First-principles data

## bare (0001) face of ruthenium, reaction [C4H9S]* + Ru(C6H6)(chd) → [C4H9S]Ru(C6H6)* + chd (Ru(C6H6)(chd) = (benzene)(1,3-cyclohexadiene)ruthenium) at a full inhibitor layer of butanethiol (bound by BuSH → C4H9S* + ½ H2; 5.7 per nm²), less one molecule per cell,, 1.57 nm² periodic slab, gas held at 10 Pa
transition-state theory on optB88-vdW//r²SCAN+rVV10 results
remark: not checked against measurements; from a constrained structure, not a true saddle; the final products' energy is unknown; with estimated vibrations
log10 of net reaction events per site per second at 150 °C, disregarding competing reactions: -36.8
log10 of net reaction events per site per second at 250 °C, disregarding competing reactions: -30.0
log10 of net reaction events per site per second at 350 °C, disregarding competing reactions: -25.4

## β-Si3N4(0001) with 6.0 OH and 6.0 NH per nm², reaction O-H* + HfCp2Me2 → O-Hf(C5H5)Me2* + CpH (HfCp2Me2 = bis(cyclopentadienyl)dimethylhafnium), 1.50 nm² cell, gas at 10 Pa
transition-state theory on r²SCAN+rVV10 results
remark: this method missed its lab check on sticking probabilities; the slab has a lower form; with estimated vibrations
log10 of net reaction events per site per second at 150 °C, disregarding competing reactions: -13.7
log10 of net reaction events per site per second at 250 °C, disregarding competing reactions: -11.4
log10 of net reaction events per site per second at 350 °C, disregarding competing reactions: -9.9
log10 of net reaction events per site per second at 450 °C, disregarding competing reactions: -8.7

## methylated a-SiO2 representing SiOCH, with surface densities of 2.8 nm⁻² for Si-CH3 and 1.4 nm⁻² for OH, reaction [C2H2O2]H* + RuO4 → [C2H2O2]ORuO2(OH)* at a full inhibitor layer of acetic acid (bound by AcOH + OH* → C2H3O2* + H2O; 0.7 per nm²), 1.45 nm² periodic slab, gas held at 10 Pa
transition-state theory on ωB97M-V//r²SCAN+rVV10 results
remark: not checked against measurements; its electronic state is in doubt; one patch of a glass that a learned potential made; the product can fall back, so it assumes a further step that takes 1 s; the slab may have a lower form; with estimated vibrations
log10 of net reaction events per site per second at 150 °C, disregarding competing reactions: -9.9
log10 of net reaction events per site per second at 250 °C, disregarding competing reactions: -8.0
log10 of net reaction events per site per second at 350 °C, disregarding competing reactions: -6.7

## bare TiN(100), reaction MoCp2H2 → MoH2(C5H5)* + C5H5* (MoCp2H2 = bis(cyclopentadienyl)dihydridomolybdenum) at a full inhibitor layer of aniline (bound by aniline → C6H6N* + ½ H2; 4.5 per nm²), 1.78 nm² cell, gas at 10 Pa
transition-state theory on r²SCAN+rVV10 results
remark: not checked against measurements; from a constrained structure, not a true saddle; its electronic state is in doubt; the final products' energy is unknown; the inhibitors move aside, over an unknown barrier; with estimated vibrations
log10 of net reaction events per site per second at 150 °C, disregarding competing reactions: -48.2
log10 of net reaction events per site per second at 250 °C, disregarding competing reactions: -39.1
log10 of net reaction events per site per second at 350 °C, disregarding competing reactions: -33.0

## bare W(110), reaction [C6H13S]* + Mo(CO)6 → [C6H13S]Mo(CO)5* + CO at a full inhibitor layer of hexanethiol (bound by HexSH → C6H13S* + ½ H2; 6.1 per nm²), 1.48 nm² cell, gas at 10 Pa
transition-state theory on r²SCAN+rVV10 results
remark: not checked against measurements; a higher saddle may lie on the way; from a constrained structure, not a true saddle; other bonds change too; the separated products may be too high; the top may be a constrained point on the way into the layer; with estimated vibrations
log10 of net reaction events per site per second at 150 °C, disregarding competing reactions: -24.4
log10 of net reaction events per site per second at 250 °C, disregarding competing reactions: -20.2
log10 of net reaction events per site per second at 350 °C, disregarding competing reactions: -17.4

## amorphous Al2O3 surface with an OH density of 7.2 nm⁻², reaction [C5H7O2]* + Mo(CO)6 → [C5H7O2]Mo(CO)5* + CO at a full inhibitor layer of acetylacetone (enol) (bound by Hacac + OH* → C5H7O2* + H2O; 3.6 per nm²), 1.11 nm² periodic slab, gas held at 10 Pa
transition-state theory on r²SCAN+rVV10 results
remark: not checked against measurements; one patch of a glass that a learned potential made; the slab has a lower form; with estimated vibrations
log10 of net reaction events per site per second at 150 °C, disregarding competing reactions: -9.7
log10 of net reaction events per site per second at 250 °C, disregarding competing reactions: -7.8
log10 of net reaction events per site per second at 350 °C, disregarding competing reactions: -6.5

## amorphous Ta2O5 surface with an OH density of 4.7 nm⁻², reaction MoF6 → MoF5* + F* (with one of the surface's O pulled off it and onto the Mo in the product's settled form), 1.27 nm² periodic slab, gas held at 10 Pa
transition-state theory on HSE06-D3(BJ)//r²SCAN+rVV10 results
remark: r2SCAN+rVV10 missed its lab check on sticking probabilities; includes a surface proton's move; one patch of a glass that a learned potential made; the product can fall back, so it assumes a further step that takes 1 s; the slab has a lower form; with estimated vibrations
log10 of net reaction events per site per second at 150 °C, disregarding competing reactions: 4.2
log10 of net reaction events per site per second at 250 °C, disregarding competing reactions: 4.1
log10 of net reaction events per site per second at 350 °C, disregarding competing reactions: 2.5
log10 of net reaction events per site per second at 450 °C, disregarding competing reactions: 0.2

## bare (111) face of copper, reaction MoCp2H2 → C10H11Mo* + H* (by C-H scission; MoCp2H2 = bis(cyclopentadienyl)dihydridomolybdenum), 0.88 nm² periodic slab, gas held at 10 Pa
transition-state theory on rev-vdW-DF2//r²SCAN+rVV10 results
remark: this method missed its lab check on sticking probabilities; assumes that the H is carried off; with estimated vibrations
log10 of net reaction events per site per second at 150 °C, disregarding competing reactions: 3.7
log10 of net reaction events per site per second at 250 °C, disregarding competing reactions: 3.1
log10 of net reaction events per site per second at 350 °C, disregarding competing reactions: 2.5
log10 of net reaction events per site per second at 450 °C, disregarding competing reactions: 2.1

## amorphous HfO2 with 6.7 OH per nm², reaction O-H* + Hf(NEtMe)4 → O-Hf(NEtMe)3* + HNEtMe (Hf(NEtMe)4 = tetrakis(ethylmethylamido)hafnium) at a full inhibitor layer of (dimethylamino)trimethylsilane (bound by SiMe3(NMe2) + H* → SiC3H9* + C2H7N; 2.5 per nm²), 1.19 nm² cell, gas at 10 Pa
transition-state theory on ωB97M-V//r²SCAN+rVV10 results
remark: not checked against measurements; a surface atom is drawn up, over an unknown barrier; from a constrained structure, not a true saddle; one patch of a glass that a learned potential made; other bonds change too; the top may be a constrained point on the way into the layer; with estimated vibrations
log10 of net reaction events per site per second at 150 °C, disregarding competing reactions: -14.3
log10 of net reaction events per site per second at 250 °C, disregarding competing reactions: -12.9
log10 of net reaction events per site per second at 350 °C, disregarding competing reactions: -12.0